First-principles data

2H-stacked WSe2 (P63/mmc) in which ruthenium substitutes for 4.17% of the tungsten atoms (impurity density 6.7×10²⁰ cm⁻³), bulk layered crystal, periodic array of neutral dopants, at the undoped r2SCAN+rVV10 lattice, site symmetry mm2, no spin-orbit coupling by TASK on r2SCAN+rVV10 geometries (remark: not checked against measurements; another form is close in energy, and other methods may prefer it) → energy of the conduction valley at 0.25 of the way from K to H relative to the band edge in the undoped host 0.097 eV, doping-induced change in the energy of the electron valley at 0.25 along the K→H line above the conduction band edge -0.039 eV, K valley depth below the valence band maximum (undoped host) 0.222 eV, doping-induced change in the energy separation between the valence band maximum and the valence valley at K -0.028 eV
2H-stacked MoSe2 (P63/mmc) in which tungsten substitutes for 4.17% of the molybdenum atoms (impurity density 6.7×10²⁰ cm⁻³), bulk layered crystal, periodic array of neutral dopants, at the undoped r2SCAN+rVV10 lattice, no spin-orbit coupling by r2SCAN on r2SCAN+rVV10 geometries (remark: not checked against measurements) → energy of the conduction valley at 0.25 of the way from K to H relative to the band edge in the undoped host 0.179 eV, doping-induced change in the energy of the electron valley at 0.25 along the K→H line above the conduction band edge 0.003 eV, K valley depth below the valence band maximum (undoped host) 0.323 eV, doping-induced change in the energy separation between the valence band maximum and the valence valley at K -0.003 eV